Simulation summary

## ZrSi2 (Cmcm), interstitial P, most stable site, P taken from PH3 with release of H2
r²SCAN+rVV10 on rescaled r²SCAN geometries results
remark: not checked against measurements
energy of solution ΔE_sol (ZPE not included): 2.83 eV
energy of solution corrected for zero-point vibrations using r2SCAN frequencies: 2.64 eV

## TiO2 in the amorphous state, one triplet O2 molecule, at one cell's lowest site, centred 2 Å from the nearest atom of the undisturbed glass, closest contact O to O 2.34 Å
PBE0-D3(BJ) on r²SCAN+rVV10 geometries results
remark: not checked against measurements; a learned potential made the glass; the search can miss sites where the gas takes an electron or reacts
incorporation energy E_inc (free-gas reference, negative means bound): 0.97 eV